DFT results

- W-Re compound W3Re (Pm-3n, cubic): r²SCAN incompressibility 334 GPa
- Ir3Sn4 (Pnma), (011) surface: r²SCAN electron work function 4.45 eV
- CoIn4 (P4/mmm): r²SCAN Wulff shape elongation 1, flatness of the crystal's equilibrium form 1.352, mean specific surface energy of the Wulff polyhedron 0.69 J/m2, energy of formation of a 5 nm nanocrystal 0.185 eV/atom, degree of sphericity of the equilibrium crystal habit 0.94
- zinc gallium oxide Zn2Ga2O5 (P63/mmc, hexagonal): HSE calculated bandgap 3.04 eV
- iron vanadium molybdenum oxide FeVMoO7 (P-1, triclinic): r²SCAN+U ΔG_OH* 2.54 eV, overpotential for water oxidation to O₂ 1.31 V, ΔG(OH* → O*) 2.33 eV
- Hf-Ni-Bi compound HfNiBi (F-43m, cubic), (111) surface: the study of adsorption in HSE06 (starting from r²SCAN's structures) E_ads(H) from HSE06 -0.864 eV
- hafnium nickel nitride Hf4NiN2 (Cmcm, orthorhombic): r²SCAN total magnetic moment per atom 0.00 μ_B/atom
- PbGe2I6 (R-3, rhombohedral): r²SCAN+rVV10 incompressibility 17 GPa
- Sr-Mg-Pd compound SrMg4Pd (Cmcm, orthorhombic): r²SCAN calculated bandgap 0.00 eV
- Mo2GaC MAX phase (P63/mmc): r²SCAN mass density 8.58 g/cm3, decomposition energy (negative if stable) 46 meV atom⁻¹, cohesion energy 5.55 eV/atom, DOS at E_F 0.54 per eV per atom [observed: density = 8.79 g/cm³ (theoretical density from lattice parameters)]
- hafnium beryllium silicide HfBeSi (P63/mmc, hexagonal): r²SCAN formation enthalpy -0.69 eV/atom
- Mg2Si2AsP3 (C2, monoclinic): r²SCAN E_b (hydrogenic donor) 47.1 meV, orbit radius of a donor electron in the hydrogenic model 14.8 Å, static dielectric constant for point-charge screening 10.3
- iron aluminum oxide FeAlO3 (R-3, rhombohedral), (0001) surface: the study of adsorption in HSE06 (starting from r²SCAN's structures) OH adsorption energy (HSE06) 1.33 eV
- MgSr2TeO6 (C2/m, monoclinic), point defect V_O: the study of a defect in DD-RSH-CAM (with r²SCAN's lattice and size correction) DD-RSH-CAM donor ionization energy 3.24 eV, min(E_T − E_V, E_C − E_T) for the deepest defect level in DD-RSH-CAM 3.29 eV
- Sr3Ga2O6 (I4/mmm), (001) surface: r²SCAN+rVV10 γ_surf 0.90 J/m2
- Hg-Cd compound Hg2Cd (I4/mmm, tetragonal): r²SCAN+rVV10 formation enthalpy -0.01 eV/atom
- L10 CdPt, (110) surface: r²SCAN γ_surf 1.29 J/m2
- triclinic NdBO3: r²SCAN mass density 5.47 g/cm3, decomposition energy (negative if stable) 6 meV atom⁻¹
- cesium calcium chloride Cs2CaCl4 (I4/mmm, tetragonal): r²SCAN relative area of the {001} form in the equilibrium morphology 50 %
- Pr-Pd-Hg compound PrPdHg5 (P4/mmm, tetragonal), (100) surface: r²SCAN γ_surf 0.64 J/m2
- HfSiTe (P4/nmm, tetragonal): r²SCAN+rVV10 γ (most stable face and termination) 0.22 J/m2, WF of the most easily formed facet in its most stable termination 4.82 eV
- Sn4P3 (R-3m), (10-17) surface: r²SCAN electron work function 4.16 eV
- Cu3Mo2O10 (P21/c): r²SCAN mass density 4.36 g/cm3, decomposition energy (negative if stable) 65 meV atom⁻¹, cohesion energy 4.78 eV/atom
- vanadium molybdenum oxide VMo2O6 (P42/mnm, tetragonal), (110) surface: r²SCAN γ_surf 0.92 J/m2